compound & symmetry & case & functional & remark & electron effective mass [m_0] \\
\hline
Pb$_2$Cd$_4$Se$_3$Te$_3$ & P3m1, #156 & - & DFT (PBEsol) & - & 0.23 \\
HZO & R$\bar{3}$m, #166 & at p = 3 GPa & DFT (PBEsol) & - & 0.82 \\
In2S2Te & I41md & - & optB86b-vdW & - & 0.22 \\
Ti$_2$N$_2$O & Cmc2$_1$, #36 & - & RPBE & - & 0.97 \\
HgSO4 & Pmn21 & on the lattice of CdSO4 & DFT (PBE) & - & 0.36 \\
SrPbTi$_2$O$_6$ & P4mm, #99 & - & DFT (PBEsol) & doubtful & 0.72 \\
K4NaAgCl6 & Cmmm & +1.12% shear strain between [010] and [001] & DFT (PBE) & - & 0.52 \\
Pb$_4$Sn$_3$Te$_7$ & C2/m, #12 & +1% uniaxial deformation along [100] & DFT (PBE) & doubtful & 0.13 \\